DFT results

r2SCAN predicts that a Ga atom (bonded to 6 O; 3.54 Å from the defect) at an O vacancy with one H 2.6 Å away (charge -1; as H on metal; the missing O was bonded to 1 In, 1 Ga and 1 Zn; the metals nearest to the vacant site are In at 1.5 Å, Ga at 1.6 Å, Ga at 2.6 Å, Ga at 3.5 Å and Ga at 3.6 Å) in a-InGaZnO₄ (remark: not checked against measurements; a learned potential made the glass; the structure isn't a minimum in HSE06; metals trap two of the electrons, and in HSE06 such forms are almost never as stable as charge +1; without the cell's charged background, about 0.2 eV higher per unit of positive charge; with the core hole its sign may differ) has a Ga 1s BE shift (initial state only) vs. mean Ga BE of the defect-free film of -0.45 eV and an initial-state gallium 1s core-electron binding energy minus that of the same atom without the defect of 0.00 eV. LAK on r2SCAN geometries gives an O atom (bonded to 4 In; 1.92 Å from the defect) at interstitial H (charge +1; as a hydroxyl; nearest metals In at 2.6 Å, In at 2.7 Å, In at 2.8 Å, In at 2.9 Å and In at 2.9 Å) in amorphous In2O3 (remark: such values missed their lab check; a learned potential made the glass) a C_Q(¹⁷O) of -1.95 MHz.